the aqueous cleavage of the Ga-N bond of Ga(OH)F(H2O)-NHGa(OH)2(H2O) (a cluster model of GaN) by H2O2 (keeping its O-O bond), 3 further explicit waters, etchant at 1 mol/L, a path on which the metal first binds the new group
functional: LC-ωPBE-D3(BJ)/SMD//B3LYP-D4
remark: this method missed its lab check; the change with temperature is unreliable; the metal has fewer neighbors than in many solids, so may react far more easily than its film; the metal may hold too few waters; ωB97M-V's barriers on metals are below measured ones; forms with a further bridge, which can be much lower, were left out
log10 of the Eyring rate constant per bond (s⁻¹) at 80 °C and 1 M etchant: -0.4

bare β-Si3N4(0001), surface N atom (bonded to 2 Si, and to C of the adsorbate; 0.3 Å below the adsorbate-free surface's top heavy atom) beside intact adsorbed C2H4, coverage 0.67 per nm²
functional: r2SCAN+rVV10
remark: the surface is metastable, as it has a lower form
d_min(N–Si): 1.65 Å
max. N-Si bond distance: 1.78 Å
length of the N-C bond to the adsorbed species: 1.50 Å

diamond (Fd-3m) with Ga_C defects at a concentration of 2.8×10²¹ cm⁻³ (site fraction 1.56%), periodic array of neutral dopants, at the undoped r2SCAN lattice, no spin-orbit coupling
functional: TASK on r2SCAN geometries
remark: not checked against measurements; its carriers are neither clearly free nor bound; the valence band edge is ill-defined
theoretical average position of the impurity-derived gap band with respect to the valence band top: 0.23 eV
theoretical onset of the in-gap impurity band (VBM set to zero): -0.20 eV
theoretical upper edge of the in-gap impurity band relative to the VBM: 0.65 eV
in-gap impurity band filling: 62 %
Ga contribution to the impurity band in the band gap: 18 %
percentage of the dopant-induced band in the gap residing on the atoms next to gallium: 27 %

association complex formed by WOF₄ and SiH₂Cl₂ in the gas phase before they exchange ligands to yield WH(O)F₃ and SiHCl₂F, singlet
functional: ωB97X-D3(BJ)
Si-F bond distance (bond that forms during the reaction): 2.90 Å
silicon-fluorine bond order from Mayer analysis for the bond that the reaction forms: 0.03

O-vacancy defect near the HfO₂(100) (orthorhombic)/Al₂O₃ (amorphous) interface, 0.0 Å into the amorphous Al2O3 from interface 1, total charge +1, reaction: H in the O vacancy → the vacancy + H on a nearby anion
functional: HSE06
remark: one path at one site in one model; not checked against measurements
forward reaction barrier: 2.69 eV

adsorbate-free rutile-type SnO₂(110), ordered monolayer of the amine C10H6F17N (R-NH2 → RNH2*, R = 1H,1H,2H,2H-perfluorodecyl), 1.86 molecules per nm², 2 per cell
functional: BEEF-vdW on rev-vdW-DF2 geometries
remark: not checked against measurements; sensitive to the slab's thickness
energy of reaction per attached molecule starting from the unfunctionalised substrate and the gas (negative if downhill): -2.31 eV

the reaction Ni(PF3)* → Ni* + PF3* on Ni-terminated δ-Ni2Si(100) (axes b < a < c) precovered with 8.6 SiCl per nm², 1.05 nm² cell
functional: harmonic transition-state theory on rev-vdW-DF2
remark: this method missed its lab check on clean surfaces' barriers; the layer rearranges into a higher form than its reference, and a lower one may exist; the layer has a lower arrangement that the search missed
base-10 logarithm of the forward reaction rate constant in s⁻¹ at 200 °C: 10.4
base-10 logarithm of the forward reaction rate constant in s⁻¹ at 300 °C: 11.0
base-10 logarithm of the forward reaction rate constant in s⁻¹ at 400 °C: 11.4

bare β-Ga₂O₃ (010) surface, Hf atom (bonded to 4 N, and to 2 O of the surface) of intact adsorbed Hf(NMe2)4, coverage 0.73 per nm²
functional: r2SCAN ΔSCF on r2SCAN+rVV10 geometries
remark: not checked against measurements; the surface is metastable, as it has a lower form; partly dissociated, with a bond stretched by over 18%; a bond of the surface opens; less sure for a transition metal in a compound
Hf 4f7/2 core-level shift referenced to Hf bound to 4 N in gaseous TDMAH: 2.11 eV
initial-state part of the Hf 4f7/2 binding-energy shift relative to Hf bonded to 4 N in gaseous Hf(NMe2)4: 3.11 eV
core-hole screening contribution to the Hf 4f7/2 BE shift, referenced to Hf bonded to 4 N in gaseous tetrakis(dimethylamino)hafnium: -1.00 eV

adsorbate-free Ru(0001) surface, ordered monolayer of the alkyne C12H5F17 (R-C≡CH → RCC* + ½ H2, R = 1H,1H,2H,2H-perfluorodecyl), 2.65 molecules per nm², 1 per cell
functional: rev-vdW-DF2
n(gauche) for the tail bonds: 0 per cell
mean number of adsorbate–substrate bonds: 6 per molecule
avg. bond length, adsorbate C to substrate Ru: 2.15 Å

Si₀.₅Ge₀.₅(100)(2×1) surface with one chlorine atom bonded to each end of every dimer, I atom (bonded to Ge of the surface) of reacted SiH2I2 (split into ClH2ISi (with Cl from the slab, with no bond to the surface) and I (on Ge)), coverage 0.82 per nm²
functional: HSE06 ΔSCF on r2SCAN+rVV10 geometries
remark: its lab check passed, but had no case like this; one random arrangement of the alloy; other products may be lower
EB(I 3d5/2) (adsorbate-free surface E_vac = 0, calibrated to one experimental line): 624.99 eV

gas-phase ligand exchange Ir(CH2CHCHCH2)Cp + Al(CH3)3 → Ir(CH2CHCHCH2)(CH3) + Al(CH3)2Cp
functional: r2SCAN-D4//ωB97X-D3(BJ)
remark: not checked against measurements
enthalpy of the singlet transition state for step 2 of 2 relative to the separated reactants at 298 K: 59.8 kJ mol⁻¹

amorphous In-Ga-Zn-O (In:Ga:Zn = 4:2:3), nearest metal to an H on metal at an O vacancy holding one H (charge -1; with two electrons trapped on metals)
functional: LAK ΔSCF on r2SCAN geometries
remark: not checked against measurements; a learned potential made the glass; some sites may ionize in a larger cell; some sites include a lasting rearrangement of the glass; most sites are probably less stable than at charge +1
1-sigma scatter of the Ga 2p core-electron binding energy shift (ΔCEBE) across 8 sites where the atom concerned is gallium: 0.26 eV

cubic Pt in Fm3̄m, #225, kink in the close-packed type-B ledge, whose riser is a triangular microfacet, on the (111) surface, unreconstructed, from the vicinal (17 19 9) surface with kinks 12.5 Å apart and terraces 8.0 Å wide
functional: PBEsol
remark: the same calculation in r2SCAN+rVV10 missed its lab check; not converged with the slab's thickness or the k-mesh
kink creation energy: 312 meV
estimated mean kink–kink distance for noninteracting thermal kinks at T = 25 °C: 26000 nm
estimated mean kink–kink distance for noninteracting thermal kinks at T = 200 °C: 290 nm
estimated mean kink–kink distance for noninteracting thermal kinks at T = 400 °C: 30 nm

interstitial H in the near-interface region of the HfO₂/In-terminated InAs(001) system, 1.3 Å into the InAs from interface 1, the upper cation-terminated (001) face of InAs against HfO2, bonded to 1 O at charge +1, bonded to 1 O at charge -1
functional: r2SCAN
remark: one site in one model; one charge is only metastable; its depth differs with its charge; the same calculation in HSE06 missed its lab check
thermodynamic charge-state transition energy (+1/0) from the valence band top of InAs: 2.20 eV

AlN(101̄0) with coadsorbed NH₂ and H, one on each first-layer Al and N atom, respectively, surface N atom (bonded to 2 H and Al, and to Al of the adsorbate; donating 2 H bonds to N; 0.2 Å above the adsorbate-free surface's top heavy atom) beside intact adsorbed AlMe2Cl, coverage 1.08 per nm²
functional: r2SCAN on r2SCAN+rVV10 geometries
Q_Bader of N (ground state): -1.74 e
Q_Bader of N (final state, incl. core-hole charge): -1.52 e

InGaAs₂, Ga knock-on, CuAu-ordered zinc blende structure, bonded to 4 As, 144-atom cell at 0 K, kicked about 3° off [001], 55° from pointing at a bonded neighbour, on a line that passes 1.9 Å from the As atom 4.6 Å ahead, one trajectory after a recoil of 14.3 eV
functional: r2SCAN molecular dynamics
PKA displacement at t = 6.6 fs: 0.41 Å
PKA displacement at t = 8.43 fs: 0.52 Å
PKA displacement at t = 12.17 fs: 0.75 Å
PKA displacement at t = 18.04 fs: 1.08 Å
PKA displacement at t = 26.37 fs: 1.53 Å
PKA displacement at t = 39.6 fs: 2.20 Å

(La, P) co-doped monoclinic HfO₂ (P21/c) with 6.25% La and 6.25% P on the cation sites, stress-free, one quasi-random Hf28La2P2O64 cell
functional: PBEsol
tr(ε^S)/3 (static, relative): 19.2
ε_min^S (static, smallest principal value): 16.1
intermediate principal low-frequency dielectric constant at constant strain, ionic plus electronic: 18.2
highest principal static relative permittivity at constant strain: 23.2

F-covered Si(100) at 13.5 F atoms/nm², starting from the clean p(2×2) buckled-dimer surface, removal of one surface atom as SiF3(g), 1.18 nm² cell
functional: HSE06//r2SCAN+rVV10
remark: not checked against measurements; a rebuilt layer, which a real surface needn't reach; an upper bound
minimum removal energy over the sites sampled, any ligands coming from the surface: 2.71 eV

bare Ir(111) slab, O atom (in CO; bonded to C) of reacted Co(CO)3(NO) (split into C2CoNO3 (on Ir) and CO (on Ir)), coverage 0.98 per nm²
functional: RPBE ΔSCF on r2SCAN+rVV10 geometries
remark: not checked against measurements; other products may be lower
O 1s binding energy shift relative to O bonded to C in gas-phase Co(CO)₃(NO) (work function of the adsorbate-free surface added): -2.46 eV

quartz (SiO₂) in P3₂21, #154, fluorine–vacancy complex (F_O–V_O), net spin 0 μB at charge +3 and 1 μB at charge +2, in a metastable form at charge +2
functional: DD-r2SCAN
remark: one charge is never the lowest (negative U); the pair isn't bound at some charges; an unsure charge correction; from an extrapolated curve; such values missed their lab check
energy released on relaxing charge state +2 from the equilibrium geometry of charge state +3 to its own: 4.48 eV

otherwise clean germanium (001)-(2×1) surface, reaction SbH2* → SbH* + H* (decomposition of an adsorbed fragment; the group's H moves to a surface Ge atom that is bonded to its site, and its Sb atom bonds to a surface Ge atom that is bonded to its site) at neighbouring atoms of two dimers in one row (Ge-SbH2 and Ge-H), 2.56 nm² cell
functional: HSE06-D3(BJ)//r2SCAN+rVV10
remark: not checked against measurements; a state with two lone dangling bonds may have a lower, spin-polarized form
reaction energy, E(products) − E(reactants): -0.32 eV

amorphous In-Ga-Zn-O (In:Ga:Zn = 2:1:1), Ga atom (bonded to 5 O; 3.51 Å from the defect) at interstitial H (charge -1; as H on metal; nearest metals In at 1.8 Å, In at 1.9 Å, Zn at 2.7 Å, Zn at 3.0 Å and In at 3.2 Å)
functional: r2SCAN
remark: not checked against measurements; a learned potential made the glass; usually not the lowest form at this charge; without the cell's charged background, about 0.2 eV higher per unit of positive charge; with the core hole its sign may differ
initial-state chemical shift of the Ga 1s binding energy from its mean in the defect-free film: -0.36 eV
initial-state Ga 1s core-level binding energy shift relative to the same atom in the defect-free structure: -0.06 eV

elementary step Al(CH₃)₂Cl₂* + TiCl₃* → Ti(CH₃)Cl₃* + Al(CH₃)Cl₂* on Al-terminated Al₃Ti(110)
functional: rev-vdW-DF2
remark: this method missed its lab check; the barrier may be too low, as DFT didn't follow the whole path; only an estimate, as no saddle converged
ETS − EIS, with the reactants adsorbed separately as the initial state: 0.66 eV

initially clean Mo(110) with 7.2 H atoms added per nm², recoil ejection of MoH from the surface, kick along the outward normal to the group MoH as a whole with ligands that it shared with its neighbours, which has 10 Mo-Mo, 1 Mo-H and 2 H-Mo bonds to the surface and whose Mo lies 1.11 Å below the highest atom, 0.84 nm² cell at 0 K
functional: r2SCAN
⟨d(Mo-Mo)⟩ to the surface before the kick: 2.87 Å
pre-kick Mo-H surface-attachment bond length: 2.03 Å
average H-Mo bond length to the surface before the kick: 1.98 Å
Mo-H interatomic distance within the group, before the kick: 2.03 Å
total Bader charge of the group before recoil: -0.23 e
Bader partial charge on the recoil molybdenum atom before it is kicked: 0.20 e

hydroxylated wurtzite ZnO(0001) surface with 5.6 OH per nm² in bridge sites, N atom (in C4H13N2OSn; bonded to 2 C and Sn, and to Zn of the surface) of the adsorbed product of the step O-Sn(NMe2)3* + H2O → O-Sn(NMe2)2(OH)* + HNMe2 (earlier: Sn(NMe2)4 binds at O-H and loses NMe2 as HNMe2), coverage 0.92 per nm²
functional: r2SCAN on r2SCAN+rVV10 geometries
remark: the slab has an unscreened polarization field; the product may have lower forms
Q_Bader of N (ground state): -1.22 e
Q_Bader of N (final state, incl. core-hole charge): -1.19 e
number of electrons gained by the adsorbate on core-hole formation from Bader analysis, which overestimates the charge transfer: 0.30

monoclinic HfO₂ in P2₁/c, #14, barium–sulfur complex (Ba_Hf–S_O), charge +1, spin 1/2, on the O site with 3 Hf at a mean 2.08 Å, about C1 symmetry, nucleus: O with 1 S at 1.66 Å, 2 Hf at 2.19 to 2.27 Å and 1 Ba at 2.59 Å, 1.66 Å from the atom with the most spin
functional: PBEsol on HSE06 geometries
remark: this charge is never the stable one
isotropic part of the ¹⁷O hyperfine tensor: -19.3 MHz
axial component of the ¹⁷O hyperfine tensor, (A∥ − A_iso)/2: -19.0 MHz
¹⁷O quadrupolar coupling constant CQ: -7.02 MHz
integrated spin magnetization in the atom's Voronoi volume: 0.117 electrons

a-GaZnO (Ga:Zn = 1:2), Zn atom (bonded to 5 O; to 4 O without the defect; 3.82 Å from the defect) at interstitial H (charge -1; as H on metal; nearest metals Ga at 1.6 Å, Zn at 1.7 Å, Zn at 2.8 Å, Ga at 3.1 Å and Zn at 3.4 Å)
functional: r2SCAN
remark: not checked against measurements; a learned potential made the glass; usually not the lowest form at this charge; includes a lasting rearrangement of the glass; without the cell's charged background, about 0.2 eV higher per unit of positive charge; with the core hole its sign may differ
initial-state chemical shift of the Zn 1s binding energy from its mean in the defect-free film: -0.42 eV
initial-state Zn 1s core-level binding energy shift relative to the same atom in the defect-free structure: -0.61 eV

SiH2Cl2 adsorbed on Si-terminated TaSi2(10-12) precovered with 15.7 F per nm², 1.53 nm² cell
functional: RPBE//rev-vdW-DF2
remark: the same calculation in rev-vdW-DF2 missed its lab check on clean surfaces; the surface itself rearranges; the layer rearranges into a lower form than its reference; it may split as it lands; an adsorbed state may be short-lived; the search may have missed a lower arrangement of the layer; may include a further rebuilding of the surface; it binds differently on the clean surface
coverage-induced change in adsorption energy from the clean surface (positive if weaker): 0.14 eV

HF-induced Si-Br cleavage in Si(SiH₃)₃-Br (halogen-etched Si cluster model, aqueous), 1 further explicit water, etchant at 1 mol/L, associative path
functional: ωB97M-V/C-PCM//B3LYP-D4
remark: this method missed its lab check; no saddle was found, so a constrained structure stands in for it; in ωB97M-V/SMD it lies below a neighboring minimum, so is no barrier from that side
Gibbs free energy of TS2 (Si–Br bond cleavage) relative to the separated reactants at 25 °C: 45.9 kJ mol⁻¹

a-InGaO (In:Ga = 2:1), Ga atom (bonded to 4 O; to 5 O without the defect; 2.51 Å from the defect) at an O vacancy with one H 2.6 Å away (charge -1; as H on metal; the missing O was bonded to 3 In and 1 Ga; the metals nearest to the vacant site are In at 1.7 Å, Ga at 2.2 Å, In at 2.2 Å, Ga at 2.5 Å and Ga at 3.5 Å)
functional: r2SCAN
remark: such values missed their lab check; a learned potential made the glass; metals trap two of the electrons, and in HSE06 such forms are almost never as stable as charge +1
nuclear quadrupole coupling constant C_Q of ⁷¹Ga: -25.0 MHz
asymmetry parameter η of the electric field gradient tensor: 0.82

rock salt TiN, diffusion of titanium-site manganese via titanium vacancies, path: the lowest for long-range travel
functional: RPBE
remark: a rival form or path lies close; not checked against measurements
migration volume (positive if pressure raises the barrier): 6.8 Å^3
biaxial strain sensitivity of the activation energy for migration, (001) plane, tension positive, signed minimum over orientations: -182 meV/%
strain derivative of the migration barrier for biaxial strain in the (001) plane (tensile positive), maximum over orientations: -151 meV/%
(∂Em/∂ε)_min over orientations, uniaxial stress along [100], tension positive: -86 meV/%
highest change in migration barrier per unit tensile strain over all orientations, uniaxial stress along [100]: -61 meV/%

dissociation of adsorbed SiH₃N(CH₃)₂ into adsorbed SiH₂N(CH₃)₂ and H on PF₃-precovered Ni/Si-terminated NiSi(111) (2.6 PF₃/nm²), 1.16 nm² cell
functional: harmonic transition-state theory on r2SCAN+rVV10//rev-vdW-DF2
remark: the same calculation in rev-vdW-DF2 missed its lab check on clean surfaces' barriers; the layer rearranges into a higher form than its reference, and a lower one may exist; an adsorbed state may be short-lived; the saddle has no imaginary mode on a rigid slab; may be too fast, as any rise to the separated fragments isn't counted
base-10 logarithm of the forward reaction rate constant in s⁻¹ at 200 °C: 8.5
base-10 logarithm of the forward reaction rate constant in s⁻¹ at 300 °C: 9.2
base-10 logarithm of the forward reaction rate constant in s⁻¹ at 400 °C: 9.8